DFT results

| formula | symmetry | method | atomic volume [Å³/atom] |
|---|---|---|---|
| Ta2CoIrSn2 | No. 6 | DFT-r2SCAN | 18.6 |